Calculated properties

Within hybrid DFT (HSE06), a neutral gold-on-zinc antisite in Au4ZnGe [Fddd] (supercell size: 36 atoms) is found to have a near-Fermi-level density of states (DOS, window half-width ≈ 0.4 eV) of 0.307 states/eV per atom.